Simulation summary

Ga6InAs6Sb [No. 160], under 8 GPa pressure / LAK / calculated bandgap: 0.80 eV
Ti-Mo-Ni compound Ti5Mo4Ni [No. 123] / HSE06 / calculated bandgap: 0.00 eV